compound; symmetry; system; observed; functional; result
GeS2; P4_2/nmc; Bi-for-Ge substitution, site fraction 1/8; undoped GeS2 (phase not stated): band gap = 3.4 eV; r2SCAN+rVV10; "calculated widest DOS gap near the Fermi level EF 0.920 eV; calculated occupied-unoccupied gap 0.000 eV"
YSi2; -; (110)-oriented film, around 8 Å in thickness; -; HISS+SOC; WF 3.87 eV
AcGaF6; R-3m; (11-20) surface, 7.1 Å film; -; r2SCAN; ionization potential 9.57 eV
Ru5TiSi4; P4/mmm; Bi-for-Si substitution (site 2 of 2), site fraction 1/16; -; r2SCAN; N(E) within ~0.4 eV of EF 0.270 states/eV per atom